Simulation summary

DFT-LDA gives LaY (#166) (at 4 GPa) a density of 6.710 g/cm³, a mean distance to the nearest neighbour of 3.386 Å and a shortest distance from Y to another atom of 3.386 Å. GGA-PBEsol gives BaCaTi2O6 (#38) a density of 5.048 g/cm³, a mean distance to the nearest neighbour of 2.024 Å, a lattice constant a of 7.782 Å, a lattice constant b of 5.561 Å, a lattice constant c of 5.611 Å and a mean distance from the Ca site to its 12 nearest neighbours of 2.747 Å. GGA-PBE gives WSe3 (#61) a density of 5.232 g/cm³, a mean distance to the nearest neighbour of 2.366 Å, a lattice constant a of 8.796 Å, a lattice constant b of 8.810 Å, a lattice constant c of 13.79 Å and a mean distance from the Se site to its first shell of neighbours of 2.422 Å. GGA-PBE predicts that MoRu (#123) has a density of 11.04 g/cm³, a mean distance to the nearest neighbour of 2.748 Å, a lattice constant a of 2.775 Å, a lattice constant c of 3.848 Å and a mean distance from the Mo site to its 14 nearest neighbours of 2.913 Å. r2SCAN+D3(BJ) gives Sn2CS2 (#139) a density of 5.792 g/cm³, a mean distance to the nearest neighbour of 2.392 Å, a lattice constant a of 4.775 Å, a lattice constant c of 7.885 Å and a mean distance from the Sn site to its 2 nearest neighbours of 2.388 Å. DFT-LDA predicts that NaBaZrNbO6 (#216) has a density of 5.519 g/cm³, a mean distance to the nearest neighbour of 2.162 Å, a lattice constant a of 8.093 Å and a mean distance from the Ba site to its 12 nearest neighbours of 2.862 Å. GGA-PBEsol predicts that Pb2NbSnO6 (Pmm2) has a density of 8.664 g/cm³, a mean distance to the nearest neighbour of 2.106 Å, a lattice constant a of 4.092 Å, a lattice constant b of 8.179 Å, a lattice constant c of 4.135 Å and a mean distance from the Nb site to its 5 nearest neighbours of 2.000 Å. GGA-PBEsol predicts that trirutile-type NiTa2O6 has a density of 8.556 g/cm³, a mean distance to the nearest neighbour of 1.986 Å, a lattice constant a of 4.716 Å, a lattice constant c of 9.015 Å and a mean distance from the Ni site to its 6 nearest neighbours of 2.045 Å. Measurements on it find a = 4.7, c = 9.1 Å (trirutile). GGA-PBEsol predicts that YTi2NbO8 (#82) has a density of 5.221 g/cm³, a mean distance to the nearest neighbour of 1.895 Å, a lattice constant a of 4.939 Å, a lattice constant c of 10.57 Å and a mean distance from the Ti site to its 4 nearest neighbours of 1.848 Å. GGA-PBEsol predicts that SiSb2 (#205) has a density of 6.177 g/cm³, a mean distance to the nearest neighbour of 2.752 Å, a lattice constant a of 6.635 Å and a mean distance from the Sb site to its 4 nearest neighbours of 2.778 Å. GGA-PBE gives In2PAs (#8) a density of 4.975 g/cm³, a mean distance to the nearest neighbour of 2.607 Å, a lattice constant a of 14.24 Å, a lattice constant b of 4.293 Å, a lattice constant c of 7.442 Å and a β of the conventional cell of 100.0 °. GGA-PBE gives Sr2MnRePb4 (I-4m2) a density of 8.803 g/cm³, a mean distance to the nearest neighbour of 3.042 Å, a lattice constant a of 4.466 Å, a lattice constant c of 23.55 Å and a mean distance from the Pb site to its first shell of neighbours of 3.246 Å. GGA-PBEsol gives Mg4ZrSnO8 (#216) a density of 4.538 g/cm³, a mean distance to the nearest neighbour of 2.006 Å, a lattice constant a of 8.604 Å and a mean distance from the Zr site to its 4 nearest neighbours of 1.974 Å. GGA-PBE gives KScZr2O6 (Amm2) a density of 4.172 g/cm³, a mean distance to the nearest neighbour of 2.100 Å, a lattice constant a of 8.265 Å, a lattice constant b of 5.750 Å, a lattice constant c of 6.071 Å and a mean distance from the Zr site to its 4 nearest neighbours of 2.052 Å. GGA-PBEsol predicts that Cs2PbSe3 (#12) (at 1.5 GPa) has a density of 5.631 g/cm³, a mean distance to the nearest neighbour of 2.887 Å, a shortest distance from Pb to its first shell of neighbours of 2.575 Å, a longest distance from Pb to its first shell of neighbours of 2.727 Å and a change in volume of -13.14 %. GGA-PBEsol gives cubic Ba2BiTaO6 (#225) a density of 7.973 g/cm³, a mean distance to the nearest neighbour of 2.229 Å, a lattice constant a of 8.589 Å and a shortest distance from Bi to another atom of 2.309 Å.